First-principles data

When monoclinic Ge5Si11 (Pm, #6) (+1% biaxial strain in the (001) plane, other dimensions held) is calculated with MACE-MPA-0 (machine-learned potential), the energy relative to the unstrained structure is 2.630 meV atom⁻¹ and the average in-plane stress (tensile positive) is 1.937 GPa.
We ran DFT-PBEsol on cubic ScN (+1% biaxial strain in the (001) plane) and found that its energy relative to the unstrained structure is 3.205 meV atom⁻¹ and its average in-plane stress (tensile positive) is 4.481 GPa.
When rhombohedral BiSb3Te6 (R3m, #160) (-0.5% uniaxial strain along [1-100]) is calculated with PBE+D3(BJ), the energy relative to the unstrained structure is 0.128 meV atom⁻¹ and the uniaxial stress (tension positive) is -0.260 GPa.
When Li2TaNbO6 (R3) (+0.5% biaxial strain in the (11-20) plane) is calculated with CHGNet 0.3.0 (machine-learned potential), the energy relative to the unstrained structure is 0.328 meV atom⁻¹ and the average in-plane stress (tensile positive) is 0.930 GPa.